DFT results

With r2SCAN ΔSCF on r2SCAN+rVV10 geometries, we obtain for a surface O atom (bonded to H and Si, and to Hf of the adsorbate; donating an H bond to O; level with the adsorbate-free surface's top heavy atom) beside the adsorbed product of the step O-HfBr3* + H2S → O-HfBr2(SH)* + HBr (earlier: HfBr4 binds at O-H and loses Br as HBr) on (101) face of alpha-cristobalite SiO2 carrying 4.9 hydroxyls per square nanometre as single silanols (surface concentration Γ = 0.61 nm⁻²) (remark: its lab check passed, but had no case like this; the product may have lower forms) an O 1s binding energy (referenced to the vacuum level of the adsorbate-free surface, calibrated to one measured line) of 539.43 eV, an O 1s binding energy shift relative to the substrate peak of 1.46 eV, an initial-state term of ΔEB(O 1s) relative to the substrate line of 1.41 eV and a relaxation contribution to the O 1s chemical shift with respect to the substrate peak of 0.05 eV.
With HSE06 ΔSCF on r2SCAN+rVV10 geometries, we obtain for an O atom (bonded to H and C, and to Al of the surface) of intact adsorbed EtOH on non-crystalline Al2O3 carrying 7.2 OH per nm² of surface (surface concentration Γ = 0.90 nm⁻²) (remark: one small patch, and a learned potential made the glass; the surface is metastable, as it has a lower form) an O 1s binding energy (referenced to the vacuum level of the adsorbate-free surface, calibrated to one measured line) of 539.73 eV and an O 1s binding energy shift relative to the substrate peak of 3.74 eV.
With HSE06 ΔSCF on r2SCAN+rVV10 geometries, we obtain for a surface O atom (bonded to Hf, and to Hf of the adsorbate; accepting an H bond from O; level with the adsorbate-free surface's top heavy atom) beside the adsorbed product of the step O-H* + HfCp2Cl2 → O-Hf(C5H5)2Cl* + HCl on OH-terminated m-HfO2(-111) (terminal OH: 2.3 nm⁻², bridging OH: 2.3 nm⁻²) (surface concentration Γ = 0.76 nm⁻²) (remark: its lab check passed, but had no case like this; the product may have lower forms) an O 1s binding energy (referenced to the vacuum level of the adsorbate-free surface, calibrated to one measured line) of 534.75 eV and an O 1s binding energy shift relative to the substrate peak of -0.44 eV.